PBE run on rhombohedral CaMg [R-3m], R-3m ordering finished: lattice constant a = 3.712 Å, lattice constant c = 16.57 Å, density = 1.622 g/cm³, mean distance to the nearest neighbour = 3.495 Å
PBEsol run on rhombohedral AlInO3 [R3] finished: lattice constant a = 5.254 Å, lattice constant c = 13.63 Å, density = 5.803 g/cm³, mean distance to the nearest neighbour = 1.956 Å, shortest distance from O to its first shell of neighbours = 1.902 Å, longest distance from O to its first shell of neighbours = 2.180 Å